## monoclinic HfO$_{2}$, Zr$_{\mathrm{Hf}}$–N$_{\mathrm{i}}$ complex, defect charge -1, O site with CN = 3, C1 point symmetry
PBEsol at r2SCAN's lattice results
d(N–O) at the defect: 1.492 Å

## InGaZnO4 [P2/m], Li on Zn's site next to N on O's site, Ga and Zn ordered in rows, charge +3, C1 symmetry
r2SCAN meta-GGA results
remark: further local modes may be missing
length of the shortest N–O bond at the defect center: 1.329 Å
mean Li–O distance (defect Li to 2 O neighbours): 1.787 Å
net spin magnetic moment: 1 μ_B

## alpha-Al2O3 [R-3c], interstitial N, charge -1, C1 symmetry
RPBE at r2SCAN's lattice results
d(N–O) at the defect: 1.506 Å

## monoclinic Ga$_{2}$O$_{3}$, N$_{\mathrm{i}}$ center, C1 geometry, q = +2
HSE06 at r2SCAN's lattice results
length of the shortest N–O bond at the defect center: 1.289 Å

## HfZrO4 [Pc], N on O's site next to Sr on Hf's site, polar orthorhombic phase, Hf and Zr in alternate (001) planes, charge 0, at a 3-fold site of O, C1 symmetry
RPBE at r2SCAN's lattice results
d(N–O) at the defect: 1.399 Å

## quartz (SiO$_{2}$) [No. 154], N$_{\mathrm{O}}$–Zr$_{\mathrm{Si}}$ complex, C1 geometry, q = +1
PBEsol at r2SCAN's lattice results
remark: the structure may be metastable in r2SCAN
d(N–O) at the defect: 1.446 Å